Calculated properties

(0001) surface of β-Si3N4 bearing 6.0 F and 6.0 NH per nm², one impact of a neutral 25 eV Ar atom, normal incidence, aimed 0.1 Å from the highest Si atom, on a line passing 0.93 Å from an F 1.1 Å above the top and 0.10 Å from an Si 0.1 Å below the top, slab at 0 K, at the moment of greatest force on the projectile / PBEsol on r²SCAN geometries (remark: not checked against measurements; one trajectory, not a mean) / potential energy (relative to the slab at rest and the projectile far away): 6.40 eV
rearranged form of amorphous SiO2 with F, one impact of a neutral 25 eV Ar atom, incident along the normal, aimed at a point 0.1 Å from the highest atom, which is F, on a line that passes 0.10 Å from F 0.8 Å above the top and 1.02 Å from Si 0.4 Å below the top, slab at 0 K, at the moment of the greatest force on the projectile / RPBE on r²SCAN geometries (remark: not checked against measurements; one trajectory, not a mean; a learned potential made the glass) / potential energy (relative to the slab at rest and the projectile far away): 10.43 eV
(2×1)-reconstructed silicon (100) surface with one fluorine atom bonded to each dimer atom, one impact of a neutral 25 eV Kr atom, vertical incidence, aimed 0.1 Å from the highest Si, line passing 0.59 Å from an F at z = +1.5 Å and 0.10 Å from an Si at z = 0 (z up from the top), slab 0 K, at the projectile's peak force / RPBE on r²SCAN geometries (remark: not checked against measurements; one trajectory, not a mean) / potential energy (relative to the slab at rest and the projectile far away): 6.02 eV
(100) face of Si0.5Ge0.5 with a dimer reconstruction of 2×1 periodicity and one chemisorbed chlorine per dimer atom, one impact of a neutral 50 eV Ar atom, incident at 55° from the normal, on a line that passes 1.64 Å from Cl 2.0 Å above the top and 1.44 Å from Cl 1.9 Å above the top, slab at 0 K, at the moment of the greatest force on the projectile / RPBE on r²SCAN geometries (remark: not checked against measurements; one trajectory, not a mean) / potential energy (relative to the slab at rest and the projectile far away): 12.54 eV
bare W(100), one impact of a neutral 25 eV He atom, incident along the normal, on a line that passes 1.45 Å from W at the top and 1.35 Å from W 1.5 Å below the top, slab at 0 K, at the moment of the greatest force on the projectile / DFT (r2SCAN) (remark: not checked against measurements; one trajectory, not a mean) / potential energy (relative to the slab at rest and the projectile far away): 19.35 eV
fluorinated monoclinic HfO2(-111), with 18.3 F per nm², one impact of a neutral 25 eV Br atom, incident along the normal, on a line that passes 1.14 Å from F 1.0 Å above the top and 1.30 Å from Hf 0.5 Å below the top, slab at 0 K, at the moment of the greatest force on the projectile / RPBE on r²SCAN geometries (remark: not checked against measurements; one trajectory, not a mean) / potential energy (relative to the slab at rest and the projectile far away): 12.42 eV
single free-standing layer of hexagonal BN, one impact of a neutral 50 eV Ar atom, incident at 75° from the normal, on a line that passes 1.94 Å from N at the top and 1.56 Å from B at the top, slab at 0 K, at the moment of the greatest force on the projectile / RPBE on r²SCAN geometries (remark: not checked against measurements; one trajectory, not a mean) / potential energy (relative to the slab at rest and the projectile far away): 3.35 eV